First-principles data

Formula; System; Functional; Remark; Initial-state coadsorption energy E_coads for both molecules (negative values indicate binding) [eV]; Reaction energy at infinite separation of both reactants and products [eV]; Minimum ΔE_rxn over the sites sampled (separated reactants → separated products) [eV]; Reaction energy with products still adsorbed, relative to the separated reactants [eV]
amorphous SiO₂ surface with an OH density of 4.1 nm⁻²; etch step (*O)3Si(OH) + HF(g) + MeOH(g) → (*O)3SiF + CH3OH(g) + H2O(g) (HF replacing OH, with MeOH as the proton's relay), reactant-state bonds at one Si centre: r(Si–O) = 1.59/1.61/1.64/1.65 Å, cell area = 1.45 nm²; ωB97M-V//r²SCAN+rVV10; "not checked against measurements; one patch of a glass that a learned potential made; one site of one small amorphous model; the surface is metastable, as it has a lower form"; -1.33; -0.11; -0.29; -0.92